Crystal  System  Method  Remark  Result
gaseous SiH(py)  name: hydrido(pyridine)silicon  ωB97M-V//ωB97X-D3(BJ)  not checked against measurements  adiabatic ionization energy 5.81 eV
model SiOCH: methylated a-SiO2, 2.8 Si-CH3 nm⁻², 1.4 OH nm⁻²  RuO4 adsorbed on a full inhibitor layer of bis(dimethylamino)dimethylsilane (bound by SiMe2(NMe2)2 + H* → SiC4H12N* + C2H7N; 0.7 per nm²), 1.45 nm² cell  r²SCAN+rVV10  not checked against measurements; one patch of a glass that a learned potential made; the slab may have a lower form  molecular adsorption energy (negative if bound) -0.56 eV
MoOBr3* → MoBr3* + O* on Mo(321)  -  harmonic transition-state theory on rev-vdW-DF2  this method missed its lab check on barriers; further bonds break past the saddle  log10 of the forward rate constant in s⁻¹ (200 °C) 7.5; log10 of the forward rate constant in s⁻¹ (300 °C) 8.6; log10 of the forward rate constant in s⁻¹ (400 °C) 9.4
PCl3 on Si(111) terminated by one H atom per surface Si atom  coverage 0.87 per nm², intact  ωB97M-V//r²SCAN+rVV10  not checked against measurements  adsorption energy (negative if bound) -0.41 eV
gaseous CuCl(NCMe)  name: (acetonitrile)chlorocopper  CCSD(T)//ωB97X-D3(BJ)  not checked against measurements  vertical ionization energy 9.09 eV; adiabatic ionization energy 9.11 eV; adiabatic electron affinity 0.39 eV; anion vertical detachment energy 1.33 eV
intermediate of the gas-phase abstraction Ta(CH3)3Cl2 + SiH3 → Ta(CH3)3Cl + SiH3Cl  doublet, with both the old and the new bonds  PBE0-D3(BJ)//ωB97X-D3(BJ)  not checked against measurements; strong spin-orbit coupling is left out  enthalpy at 298 K relative to the separated reactants -27.6 kJ/mol
bare (110) face of RuAl  surface Al atom (bonded to 6 Ru and Al, and to O of the adsorbate; 0.1 Å above the adsorbate-free surface's top heavy atom) beside intact adsorbed Ti(OMe)4, coverage 1.00 per nm²  r²SCAN ΔSCF on r²SCAN+rVV10 geometries  its lab check passed, but had no case like this; its calibration, in a metal, may not carry over  core-level Al 2p3/2 binding energy (from the Fermi level, calibrated to one measured line) 72.19 eV
the sublimation In2(CH2SiMe3)4(OiPr)2(s) → In2(CH2SiMe3)4(OiPr)2(g) (CH2SiMe3 has SMILES C[Si](C)(C)[CH2-])  molecular crystal, space group P-1, 2 formula units per primitive cell  rev-vdW-DF2  this method missed its lab check on differences between like compounds; this functional's sublimation energies depend on the pseudopotentials  static sublimation energy (no vibrations) 163.6 kJ/mol; sublimation enthalpy at 298 K (estimated as the static energy minus 2RT) 158.6 kJ/mol; energy to separate the crystal into unrelaxed molecules 168.3 kJ/mol; energy change of a free molecule on relaxing from its shape in the crystal -4.7 kJ/mol
a-InGaZnO (In:Ga:Zn = 1:3:6)  O atom (bonded to 1 In and 3 Zn; 3.36 Å from the defect) at an O vacancy holding one H (charge +1; as H on metal; the missing O was bonded to 2 In, 1 Ga and 1 Zn; nearest metals In at 1.8 Å, Zn at 2.2 Å, Ga at 2.2 Å, In at 2.5 Å and Zn at 3.4 Å)  r2SCAN meta-GGA  not checked against measurements; a learned potential made the glass; includes a lasting rearrangement of the glass; without the cell's charged background, about 0.2 eV higher per unit of positive charge; with the core hole its sign may differ  initial-state O 1s binding-energy shift (relative to its element's mean in the defect-free film) -0.09 eV; initial-state O 1s binding-energy shift (relative to the same atom without the defect) 0.10 eV
N absorbed interstitially just under the (0001) surface of Ru  1.7 N atoms/nm², most stable site 2.15 to 4.3 Å deep  BEEF-vdW on rescaled rev-vdW-DF2 geometries  the same calculation in rev-vdW-DF2 missed its lab check on pure metals  absorption energy (N taken from gaseous NH3 minus 3/2 H2, negative if exothermic) 2.85 eV; energy relative to N on the surface 3.03 eV
HF-induced Si–Si bond scission in the silicon model cluster Si(OH)3–SiH3 in the aqueous phase  4 further explicit waters, etchant at 1 mol/L, associative path  PBE0-D3(BJ)/SMD//B3LYP-D4  this method missed its lab check  Gibbs energy barrier at 25 °C (largest rise from the reactants or any minimum reached first) 67.4 kJ/mol; log10 of the Eyring rate per bond in s⁻¹ (25 °C, 1 mol/L of etchant) 1.0
amorphous InGaZnO4 of low density (4.75 g/cm³)  In atom (neighbours O at 2.12, 2.13, 2.18 and 2.32 Å; nearest metal Ga at 2.97 Å; 1.69 Å from the defect) with the most spin in its sphere at an O vacancy holding one H (charge 0; as H on metal; the missing O was bonded to 1 In, 1 Ga and 1 Zn; nearest metals In at 1.7 Å, Zn at 2.2 Å, Zn at 3.2 Å, In at 3.4 Å and Ga at 3.4 Å)  LAK on r²SCAN geometries  not checked against measurements; a learned potential made the glass; the isotropic part lacks core polarization; this form is never the stable one in HSE06  isotropic ¹¹⁵In hyperfine coupling 5640 MHz; principal ¹¹⁵In hyperfine value (smallest in size) 5537 MHz; principal ¹¹⁵In hyperfine value (middle in size) 5543 MHz; principal ¹¹⁵In hyperfine value (largest in size) 5839 MHz
gaseous Mo(MeCp)(CO)2(NO)  name: dicarbonyl(methylcyclopentadienyl)(nitrosyl)molybdenum  ωB97X-D3(BJ)  -  shortest Mo-C distance (center to ligand) 1.993 Å; longest Mo-C distance (center to ligand) 2.379 Å; Mo-N distance 1.790 Å; C-Mo-C angle 90 degrees; smallest C-Mo-MeCp angle 120 degrees; largest C-Mo-MeCp angle 121 degrees
gaseous SiF3(OAc)  name: (acetato)trifluorosilane  r²SCAN-D4//ωB97X-D3(BJ)  not checked against measurements  vertical ionization energy 11.05 eV; adiabatic ionization energy 10.45 eV; adiabatic electron affinity 0.48 eV; anion vertical detachment energy 2.36 eV
a 3-atom Co cluster on monolayer h-BN  lowest form found, unreacted with the surface  r²SCAN+rVV10  this method missed its lab check  binding energy per atom against isolated adatoms (positive if bound) 1.10 eV; energy to detach one atom as an isolated adatom 1.59 eV; binding energy per atom against free atoms (positive if bound) 1.85 eV
amorphous SiO2 with one OH group to six Si (modelled as Si36O75H6)  reaction Si-O + HF → Si-F + H-O of one molecule with one Si-O bond, at one 1.61 Å bond picked as typical, with the attacked Si bonded to 4 O, and the leaving O to 2 Si at an angle of 156° to the bond  r²SCAN+rVV10  the glass is a bond-switching model; the attacked bond doesn't fully break  zero-point correction to the reaction energy (from the free gas and the empty glass) 0.11 eV
HfF4(100) surface  reaction HfBr2* + F* + HBr(g) → HfBr3* + HF(g) at a top Hf atom (originally bonded to 6 F), 1.52 nm² cell  RPBE//r²SCAN+rVV10  not checked against measurements; a state may be metastable  reaction energy of the ligand's uptake 0.92 eV
β-Si3N4(0001) with 6.0 OH and 6.0 NH per nm², carrying the product of O-H* + MoO2(acac)2 → O-MoO2(acac)* + Hacac  reaction MoO2(acac)* + H2 → MoHO(OH)(acac)*, 1.50 nm² cell  optB88-vdW//r²SCAN+rVV10  not checked against measurements; the slab has a lower form  activation barrier (from the adsorbed state) 1.54 eV; transition-state energy (relative to the separated reactants) 1.49 eV; reaction energy (from the separated reactants to the adsorbed products) 0.39 eV
CH2CHCH2* dissociation into CH2CH* and CH2* on the Co/Si-terminated CoSi(100) surface  -  rev-vdW-DF2  this method missed its lab check; the barrier may be too low, as DFT didn't follow the whole path  activation barrier from the adsorbed reactant 1.16 eV
wurtzite GaN with B on 8.33% of the cation sites  (0001) film at -3% biaxial strain, one quasi-random Ga44B4N48 cell, lowest unconstrained path found for polarization reversal in 48 formula units  DFT-LDA  not checked against measurements  switching barrier 134.3 meV per formula unit
a-InGaZnO (In:Ga:Zn = 1:1:2)  O atom (neighbours Ga at 1.83 Å (which has 3 O), Zn at 1.94 Å (4 O), Zn at 1.97 Å (4 O); 2.73 Å from the defect) at an O vacancy (charge +1; the missing O was bonded to 1 In, 1 Ga and 2 Zn; nearest metals Zn at 1.8 Å, Ga at 1.9 Å, In at 2.2 Å, Zn at 2.4 Å and In at 3.4 Å)  LAK on r²SCAN geometries  a learned potential made the glass; it may ionize in a larger cell; this form is never the stable one in HSE06  net s spin on the atom (in its PAW sphere) 0.006 electrons; net p spin on the atom (in its PAW sphere) 0.057 electrons
the gas-phase dissociation BMe2(SMe)⁺ → BMe(SMe) + CH3⁺  -  ωB97M-V//ωB97X-D3(BJ)  not checked against measurements  dissociation energy at 0 K 5.18 eV
gaseous Co(CH3N(CH3)CH2CHN(CH3)CH3)Cl2  -  r²SCAN-D4//ωB97X-D3(BJ)  spin-contaminated  energy of the quintet relative to the triplet 43.1 kJ/mol
L12 Al3Sc(111) / CsCl-type RhAl(110) junction  listed from the bottom up, matched at 5:12 surface cells, strained by up to 1.5%, each crystal's close-packed rows turned from the last one's by 19°  r²SCAN + Landauer transport  this method missed its lab check on sharp joins of pure metals; an idealized interface  specific resistance 3.61 fΩ m²; mean electron reflection probability (incident from the lower Al3Sc) 67.6 %; mean electron reflection probability (incident from the upper RhAl) 58.7 %; Landauer conductance per area 0.1749 ×10¹⁵ S/m²
single Re adatom on a free-standing pristine 1H-WS2 monolayer  -  HSE06+rVV10 on r²SCAN+rVV10 geometries  not checked against measurements; assumes that the spin changes freely; a lower state that displaces an atom of the sheet isn't counted  barrier to pass through the sheet from its deepest site 2.07 eV
the reactant complex of the gas-phase protolysis ZrF4 + HCOOH → Zr(HCOO)F3 + HF  singlet  r²SCAN-D4//ωB97X-D3(BJ)  not checked against measurements  enthalpy at 298 K relative to the separated reactants -91.5 kJ/mol
gas-phase reaction Cu(MeCp)2 → Cu(MeCp) + MeCp  -  ωB97M-V//PBE0-D3(BJ)  not checked against measurements  bond dissociation enthalpy at 298 K 187.6 kJ/mol; Gibbs energy of reaction at 298 K and 1 bar 136 kJ/mol; Gibbs energy of reaction at 500 K and 1 bar 98 kJ/mol; Gibbs energy of reaction at 700 K and 1 bar 59 kJ/mol
gas-phase dissociative electron attachment e⁻ + SnMe2(SiH3) → SnMe2⁻ + SiH3  -  CCSD(T)//ωB97X-D3(BJ)  not checked against measurements  thermochemical threshold energy at 0 K 0.84 eV
gas-phase reaction Hf(OH)4 → Hf(OH)3 + OH  -  ωB97M-V//PBE0-D3(BJ)  not checked against measurements  bond dissociation enthalpy at 298 K 539.6 kJ/mol; Gibbs energy of reaction at 298 K and 1 bar 501 kJ/mol; Gibbs energy of reaction at 500 K and 1 bar 475 kJ/mol; Gibbs energy of reaction at 700 K and 1 bar 450 kJ/mol
freestanding HfO2 membrane with (111) faces and 5 cation layers, derived from the monoclinic P21/c polymorph  with 6 H2O taken up on each face per 49 Å² cell  r²SCAN on r²SCAN+rVV10 geometries  not checked against measurements  energy relative to the bulk monoclinic (P21/c) phase and free H2O at 0 K -191.5 meV per cation
hydroxyl-covered (0001) face of alpha-Al2O3 bearing 15.3 bridged OH groups per square nanometre  Br atom (bonded to 3 F, and to O of the surface) of intact adsorbed BrF3, coverage 0.73 per nm²  r²SCAN+rVV10  -  shortest bond length Br-F 1.81 Å; longest bond length Br-F 1.92 Å; bond length Br-O (to the surface) 2.20 Å; height above the adsorbate-free surface's top heavy atom 2.3 Å
Cu2O(100) surface bearing 5.6 bridging OH groups per nm², representing the native oxide of copper  bis(acetylacetonato)dicarbonylruthenium adsorbed, 1.43 nm² cell  r²SCAN+rVV10  -  change in the cell's dipole moment on adsorption (positive if its positive end points outward) 0.29 e Å; zero-point correction to the adsorption energy 0.03 eV; harmonic entropy of adsorption (250 °C, 1 bar) -217 J/(mol K)